Formula; Case; Theory; Quadrupole coupling eQVzz/h of ¹¹⁵In [MHz]; Net spin on the atom (in its Voronoi cell) [electrons]
c-indium sesquioxide; magnesium–hafnium defect pair (Mg_In–Hf_In), charge +1, spin 1/2, on the In site with 6 O at a mean 2.18 Å and the In site with 6 O at a mean 2.19 Å, about C1 symmetry, nucleus: In with 6 O at 2.12 to 2.32 Å, 4.82 Å from the atom with the most spin; PBEsol on HSE06 geometries; -90.8; 0.002